Q: What does DFT (r2SCAN) give for Pt5Sn2Bi4 (R-3m) (element: Pt)?
A: The mean screening shift of Pt 4f7/2 is 0.75 eV.

Task: estimate the DFT (r2SCAN) result for PdPt2Bi2Te2 (R3m) (element: Pt).
Answer: mean screening shift of Pt 4f7/2 0.62 eV

Task: estimate the DFT (r2SCAN) result for Pt3GeSi5 (Imm2) (element: Pt).
Answer: mean screening shift of Pt 4f7/2 0.78 eV